DFT results

Task: estimate the Stillinger-Weber (force field) result for HgZnSeTe (R3m, rhombohedral).
Answer: Hill-averaged shear modulus GH 20.69 GPa, isotropic Young's modulus in the Voigt–Reuss–Hill (VRH) scheme 54.98 GPa, C11 79.53 GPa, C12 38.67 GPa, C13 38.27 GPa and C33 91.98 GPa